DFT results

ordered Pb₃Sn₂S₃Te₀.₅Se₁.₅ (No. 8) / DFT-HSE06 (remark: doubtful: it includes the strain energy of another functional's geometry) / mixing energy relative to Pb₃Sn₂S₃Se₂ and Pb₃Sn₂S₃Te₂ in the R3m structure: 3.303 meV atom⁻¹